First-principles data

Formula & Case & Theory & Remark & Result \\
\hline
bare Ru(0001) slab & reaction Hf(MeCp)2Me(OMe) → C14H19HfO* + H* (by C-H scission; Hf(MeCp)2Me(OMe) = methoxo(methyl)bis(methylcyclopentadienyl)hafnium) at a full inhibitor layer of bis(dimethylamino)dimethylsilane (bound by SiMe2(NMe2)2 → SiC6H17N2* + ½ H2; 1.9 per nm²), less one molecule per cell,, A = 1.57 nm² per cell & r2SCAN+rVV10 & not checked against measurements & apparent barrier (transition state vs. separated reactants) -0.90 eV; activation barrier relative to the adsorbed state 0.53 eV; shift of the transition-state energy by the inhibitor, inhibited less uninhibited surface, each at its best site 1.42 eV; ΔE_r for forming the adsorbed products from the non-interacting reactants -1.71 eV \\
a-SiO₂ (4.1 OH/nm²) & reaction Ru(tmm)(CO)3 → Ru(tmm)(CO)2* + CO (Ru(tmm)(CO)3 = tricarbonyl(trimethylenemethane)ruthenium) at a full inhibitor layer of butyltrihydroxysilane (bound by Si(nBu)(OH)3 + H* → SiC4H11O2* + H2O; 2.8 per nm²), A = 1.45 nm² per cell & optB88-vdW//r2SCAN+rVV10 & not checked against measurements; from a constrained structure, not a true saddle; one patch of a glass that a learned potential made; the slab has a lower form & apparent barrier (transition state vs. separated reactants) 2.56 eV; activation barrier relative to the adsorbed state 3.47 eV; shift of the transition-state energy by the inhibitor, inhibited less uninhibited surface, each at its best site 1.86 eV \\
amorphous Si₃N₄ with 4.3×10¹⁴ cm⁻² NH₂ and 4.3×10¹⁴ cm⁻² NH & reaction [C2F3O2]* + Ru(EtCp)2 → EtCp* + [C2F3O2]Ru(EtCp) (Ru(EtCp)2 = bis(ethylcyclopentadienyl)ruthenium) at a full inhibitor layer of CF3COOH (bound by CF3COOH + NH2* → C2O2F3* + NH3; 3.4 per nm²), A = 1.16 nm² per cell & ωB97M-V//r2SCAN+rVV10 & not checked against measurements; a structure isn't fully relaxed; from a constrained structure, not a true saddle; its edge-sharing tetrahedra may be unusually reactive; one patch of a glass that a learned potential made; other bonds change too; the slab has a lower form & apparent barrier (transition state vs. separated reactants) 5.86 eV; activation barrier relative to the adsorbed state 6.68 eV \\
bare W(110) & reaction Hf(NMe2)4 → C8H23HfN4* + H* (by C-H scission; Hf(NMe2)4 = tetrakis(dimethylamido)hafnium) at a full inhibitor layer of acetylacetone (enol) (bound by Hacac → C5H7O2* + ½ H2; 2.7 per nm²), 1.48 nm² cell & r2SCAN+rVV10 & not checked against measurements; an unconfirmed saddle & apparent barrier (transition state vs. separated reactants) 0.99 eV; activation barrier relative to the adsorbed state 1.78 eV; shift of the transition-state energy by the inhibitor, inhibited less uninhibited surface, each at its best site 4.61 eV \\